DFT results

PBEsol on rescaled r²SCAN geometries predicts that a free-standing 3.13 nm thick (001) film of MoSi2 [I4/mmm] (24 atomic layers, both faces Si-terminated and cut 1.29 Å above the next Mo layer, 300 K, current along [010]) (remark: not checked against measurements) has a ballistic conductance per width of 7.35 G₀/nm, a ballistic conductance per cross-sectional area of 0.183 ×10¹⁵ S/m², a ratio to the bulk's ballistic conductance per area of 1.55 and a ratio to the bulk's conductivity (at the same constant relaxation time) of 1.33.
ωB97M(2)//PBE0-D3(BJ) predicts that the gas-phase reaction Sn(OMe)4 + NH3 → Sn(NH2)(OMe)3 + MeOH (remark: not checked against measurements) has a reaction enthalpy at 298 K of 16.3 kJ/mol.
DFT (r2SCAN) gives substitutional N on the O site (N_O) in rhombohedral lanthanum aluminate [R3̄c, no. 167] (charge +3, atom: N with 2 O at 1.46 to 1.51 Å, 1 Al at 1.83 Å and 2 La at 2.41 to 2.66 Å, part of the defect) a Bader charge of N (ground state) of -0.44 e.
B2GP-PLYP-D3(BJ)//ωB97X-D3(BJ) predicts that gaseous GeF4(NHMe2) (name: (dimethylamine)tetrafluorogermanium) (remark: not checked against measurements) has a vertical ionization energy of 11.96 eV, an adiabatic ionization energy (the cation is in loosely held pieces) of 8.89 eV, an adiabatic electron affinity (the anion is in loosely held pieces) of 0.71 eV and an anion vertical detachment energy (the anion is in loosely held pieces) of 3.99 eV.
ωB97M-V//ωB97X-D3(BJ) gives gaseous MoO2Cl(NEtMe) (name: chloro(ethylmethylamido)dioxomolybdenum) (remark: not checked against measurements) a vertical ionization energy of 9.51 eV, a vertical electron affinity of 0.81 eV, an adiabatic electron affinity of 1.79 eV and an anion vertical detachment energy of 2.74 eV.
RPBE//rev-vdW-DF2 gives the surface reaction SiClN(CH₃)₂(ad) → N(CH₃)₂(ad) + SiCl(ad) on Si-terminated TiSi₂(021) (C49 phase, axis order a < c < b) (remark: not checked against measurements) a reaction energy (each species adsorbed separately) of -0.30 eV.
r²SCAN + Landauer transport gives an N interstitial at the Σ3 (112)[11̄0] symmetric tilt grain boundary of CsCl-type RuAl (with 1.15 solute atoms per square nanometre) (remark: this method missed its lab check on pure metals' clean boundaries) a specific resistance added to the clean boundary's of 0.1 fΩ m², a specific resistance of 0.755 fΩ m², a mean electron reflection probability of 50.7 % and a Landauer conductance per area of 0.6720 ×10¹⁵ S/m².
rev-vdW-DF2//r²SCAN+rVV10 predicts that the reaction SiH3* → SiH2* + H* (decomposition of an adsorbed fragment; the group's H moves to a surface Si atom that is three or more bonds from its site, and its Si atom bonds to a surface Si atom that is two bonds from its site) at the two atoms of one dimer (Si-SiH3 and Si-H) on otherwise clean silicon(001)-2×1, strained by −3.0% in-plane (2.22 nm² surface cell) (remark: r2SCAN+rVV10 missed its lab check on barriers; a state with two lone dangling bonds may have a lower, spin-polarized form) has an activation barrier of 1.07 eV and a reverse barrier of 1.37 eV.
DFT (r2SCAN) predicts that ZnO [P63mc] (wurtzite structure, in shear on (10-10) along [0001], other stresses relaxed) (remark: past the first instability in r2SCAN) has a true shear stress (at 31.5% shear strain) of 11.5 GPa, a true shear stress (at 32.6% shear strain) of 11.5 GPa and a true shear stress (at 35% shear strain) of 11.2 GPa.
r²SCAN + T-matrix and Boltzmann transport gives Ga on B's site in BN [F-43m] (neutral, 1e20 defects/cm³) (remark: this method missed its lab check) a lattice thermal conductivity at 300 K (with only the defect's mass change) of 359 W/(m K) and a lattice thermal conductivity at 300 K (with only the defect's force-constant change) of 550 W/(m K).
HSE06-D3//r²SCAN+rVV10 predicts that WCl5 adsorbed on amorphous InGaZnO4 with 6.9 OH per nm² (coverage 0.86 per nm², intact) (remark: not checked against measurements; one small patch, and a learned potential made the glass; the surface is metastable, as it has a lower form; a bond of the surface opens) has an adsorption energy (negative if bound) of -3.49 eV.
r²SCAN+rVV10 gives wurtzite-type GaN with magnesium substituted on 8.33% and titanium on 8.33% of the cation sites (film orientation (0001), +2% biaxial strain, Ga₄₀Mg₄Ti₄N₄₈ simulation cell, one quasi-random structure) (remark: not checked against measurements) a longitudinal sound speed along c at open circuit of 7.58 km/s.
RPBE gives substitutional Ta (Ta_Co) in hcp cobalt a local moment on the solute of -0.5 μB and a change in the total moment from the defect of -5.0 μB.
harmonic transition-state theory on r²SCAN+rVV10//rev-vdW-DF2 predicts that decomposition of adsorbed SiH₂N(CH₃)₂ to adsorbed N(CH₃)₂ and adsorbed SiH₂ on the Mo(321) surface (remark: the same calculation in rev-vdW-DF2 missed its lab check on barriers) has a log10 of the forward rate constant in s⁻¹ (200 °C) of 9.5, a log10 of the forward rate constant in s⁻¹ (300 °C) of 10.3, a log10 of the forward rate constant in s⁻¹ (400 °C) of 10.8 and a log10 of the backward rate constant in s⁻¹ (300 °C, per site at unit coverages) of 1.9.
DFT-PBEsol predicts that Hf₀.₅Zr₀.₅O₂ (polar orthorhombic, Pca2_1) co-doped with Y on 12.5% and Ge on 6.25% of cation sites, with charge-compensating vacancies on 3.12% of the O sublattice (σ = 0, Hf₁₃Zr₁₃Y₄Ge₂O₆₂ SQS (one configuration), monodomain, direction 1 = longest axis, direction 3 = +P defined from the fluorite structure) (remark: not checked against measurements) has a piezoelectric constant e31 of -0.67 C/m², a piezoelectric constant e32 of -0.96 C/m², a piezoelectric constant e15 of 0.07 C/m² and a piezoelectric constant e24 of 0.74 C/m².
a mean-field microkinetic model on RPBE//rev-vdW-DF2 (worse than guessing on published processes) gives ruthenium thermal ALD on the Ru(0001) surface by alternating RuOF₄ and N₂H₄ pulses (doses: 10 Pa for 2 s then 100 Pa for 10 s, with 5 s purges) (remark: this model missed its lab check; no growth of Ru; that may be false, as this functional puts deposition too far uphill) a net Ru growth per cycle (200 °C) of 0.00 atoms/nm² and a net Ru growth per cycle (300 °C) of -0.075 atoms/nm².
B2GP-PLYP-D3(BJ)//ωB97X-D3(BJ) gives the CFBr₂⁺ + Cl + 2e⁻ channel in electron ionization of gaseous CFClBr₂ (remark: this method's mean absolute error is over its lab check's limit) a thermochemical threshold energy at 0 K of 11.05 eV.
binary-encounter-Bethe (BEB) theory on Hartree-Fock orbitals with an ωB97M-V threshold predicts that gaseous GaO(OH) (name: hydroxooxogallium) (remark: not checked against measurements) has a total electron-impact ionization cross section at 12 eV of 0.339 Å², a total electron-impact ionization cross section at 15 eV of 0.980 Å², a total electron-impact ionization cross section at 20 eV of 2.20 Å², a total electron-impact ionization cross section at 30 eV of 3.98 Å², a total electron-impact ionization cross section at 50 eV of 5.68 Å² and a total electron-impact ionization cross section at 70 eV of 6.26 Å².
DFT (r2SCAN) gives an O atom (bonded to 1 In and 3 Zn; 3.61 Å from the defect) at an O vacancy holding two H (charge +2; as one H on metal and a hydroxyl; the missing O was bonded to 1 In and 3 Zn; nearest metals Zn at 1.9 Å, Zn at 1.9 Å, In at 2.4 Å, Zn at 2.5 Å and Zn at 3.0 Å) in amorphous oxide of In and Zn in the atomic ratio 1:3 (remark: such values missed their lab check; a learned potential made the glass) a quadrupole coupling C_Q of ¹⁷O of -1.78 MHz and a field-gradient asymmetry η of 0.85.
DFT (r2SCAN) predicts that an O atom (bonded to 2 In and 2 Ga; to 2 In and 1 Ga without the defect; 2.65 Å from the defect) at interstitial H (charge -1; as H on metal; nearest metals In at 1.9 Å, In at 2.3 Å, In at 2.7 Å, In at 3.2 Å and Ga at 3.4 Å) in amorphous oxide of In and Ga in the atomic ratio 1:1 (remark: not checked against measurements; a learned potential made the glass; usually not the lowest form at this charge; without the cell's charged background, about 0.2 eV higher per unit of positive charge; with the core hole its sign may differ) has an initial-state O 1s binding-energy shift (relative to its element's mean in the defect-free film) of -0.10 eV and an initial-state O 1s binding-energy shift (relative to the same atom without the defect) of 0.08 eV.
r²SCAN ΔSCF on r²SCAN+rVV10 geometries predicts that a Br atom (no bond to the surface; accepting 3 H bonds from O) of reacted HBr (split into Br (with no bond to the surface) and H (on O)) on hydroxyl-covered (0001) face of alpha-Al₂O₃ bearing 15.3 bridged OH groups per square nanometre (adsorbed at a surface density of 0.73 × 10¹⁴ per cm²) (remark: its lab check passed, but had no case like this; other products may be lower) has a core-level Br 3d5/2 binding energy (from the vacuum level of the adsorbate-free surface, calibrated to one measured line) of 72.12 eV.
optB88-vdW on rev-vdW-DF2 geometries predicts that an ordered monolayer of the carboxylic acid C13H26O2 (R-COOH → RCOO* + H*, R = dodecyl, H* on a surface anion) on bare m-HfO₂(001) surface (molecular coverage 3.79 nm⁻², 1 per periodic cell) (remark: this kind of calculation missed its lab check; such changes were mostly too negative; includes a rearrangement of the surface) has a change in work function on coating (the step in the vacuum level, with no band bending) of -1.82 eV.
r²SCAN+rVV10 predicts that a free-standing (011) slab of polar orthorhombic (Pca21) Hf₀.₅Zr₀.₅O₂ with 8 cation layers (polar c axis, layer-by-layer Hf/Zr ordering, NH₂⁻ and H⁺ adsorbed on the positive and negative faces respectively, each at 1 per 37 Å²) (remark: not checked against measurements) has a mean bond length of NH2 bound to 1 cation (at the polarization's positive face) of 2.03 Å, a mean Bader charge of NH2 bound to 1 cation (at the polarization's positive face) of -0.59 e, a mean bond length of O bound to 2 cations (at the polarization's positive face) of 1.98 Å, a mean Bader charge of O bound to 2 cations (at the polarization's positive face) of -1.25 e, a mean bond length of O bound to 3 cations (at the polarization's positive face) of 2.10 Å and a mean Bader charge of O bound to 3 cations (at the polarization's positive face) of -1.30 e.
r²SCAN+rVV10 predicts that a C atom (in C3H10HfNO2; bonded to 3 H and C) of the adsorbed product of the step O-Hf(NEtMe)2(OH)* + H2O → O-Hf(NEtMe)(OH)2* + HNEtMe (earlier: Hf(NEtMe)4 binds at O-H and loses NEtMe as HNEtMe, then H2O replaces the grafted group's NEtMe with OH, releasing HNEtMe) on α-cristobalite SiO₂(101) slab with single (Q3) silanols at a coverage of 4.9 nm⁻² (adsorbed at a surface density of 0.61 × 10¹⁴ per cm²) (remark: the product may have lower forms) has a bond length C-H of 1.09 Å, a bond length C-C of 1.53 Å and a height above the adsorbate-free surface's top heavy atom of 3.5 Å.